Calculated properties

Formula	System	Functional	Remark	log10 of the reactive sticking coefficient at 300 °C, neglecting site blocking by the layer
the reaction AlH3(N(CH3)3)* → AlH2(N(CH3)3)* + H* on Ir(111) precovered with 2.5 Me-amd per nm²	1.61 nm² cell, Me-amd: N,N'-dimethylacetamidinate	harmonic transition-state theory on rev-vdW-DF2	this method missed its lab check on clean surfaces' barriers; may be too fast, as any rise to the separated fragments isn't counted	0.0